CoSbS2 (R-3m, No. 166) by r²SCAN → formation energy -0.34 eV/atom
FeRu6Al5 (Cmmm) by r²SCAN → formation energy -0.61 eV/atom
V2Pd3Pt4 (C2/m) by r²SCAN → formation energy -0.41 eV/atom
Sr2EuNbO6 (P21/c) by r²SCAN → formation energy -3.18 eV/atom
Rb2AgHCl6 (P2_1/c, No. 14) by r2SCAN+rVV10 → formation energy -1.27 eV/atom
Pu(NO2)3 (R3m, No. 160) by r²SCAN → formation energy -0.93 eV/atom
Rb3Sr2TaO6 (C2/m, No. 12) by r²SCAN → formation energy -2.58 eV/atom
CsKLiI3 (Cmcm, No. 63) by r2SCAN+rVV10 → formation energy -1.60 eV/atom
V2Rh2Au (P4/mbm, No. 127) by r²SCAN → formation energy -0.28 eV/atom
ZrRh5In2 (I4/mmm, No. 139) by r²SCAN → formation energy -0.54 eV/atom
Fe5O3F7 (C2) by r2SCAN+U → formation energy -2.24 eV/atom
MnNi4Zn3 (R-3m) by r²SCAN → formation energy -0.25 eV/atom